Simulation summary

compound & case & method & remark & result \\
\hline
NH2 at the mono-F-terminated Si(111) surface, one F per topmost Si & coverage 0.87 per nm², intact & r2SCAN+rVV10 & an idealized termination & adsorption-induced deformation energy of the surface 1.53 eV; adsorbate deformation energy 0.02 eV; ΔE_int of the deformed adsorbate and slab -3.42 eV; nonlocal vdW term of the adsorption energy -0.15 eV; ΔZPE_ads 0.21 eV; highest adsorbate harmonic frequency 3470 cm^-1 \\
GaEt3 adsorbed on bare rutile TiO2(110) & coverage 0.87 per nm², intact & r2SCAN+rVV10 & at best metastable, as a reacted form is lower in r2SCAN+rVV10 & adsorption-induced deformation energy of the surface 0.28 eV; adsorbate deformation energy 0.54 eV; ΔE_int of the deformed adsorbate and slab -2.18 eV; nonlocal vdW term of the adsorption energy -0.70 eV \\
NH2 on a Ge(100)-(2×1) slab whose dimers each hold one SH and one H, with all SH on the same side of the row & coverage 0.78 per nm², intact & r2SCAN+rVV10 & at best metastable, as a reacted form is lower in r2SCAN+rVV10; a bond of the surface opens & adsorption-induced deformation energy of the surface 1.55 eV; adsorbate deformation energy 0.02 eV; ΔE_int of the deformed adsorbate and slab -3.11 eV; nonlocal vdW term of the adsorption energy -0.14 eV; ΔZPE_ads 0.19 eV; highest adsorbate harmonic frequency 3545 cm^-1 \\
C2H6 adsorbed on hydroxylated monoclinic HfO2(001), with 7.6 bridging OH per nm² & coverage 0.95 per nm², intact & r2SCAN+rVV10 & - & adsorption-induced deformation energy of the surface 0.01 eV; adsorbate deformation energy 0.01 eV; ΔE_int of the deformed adsorbate and slab -0.36 eV; nonlocal vdW term of the adsorption energy -0.20 eV \\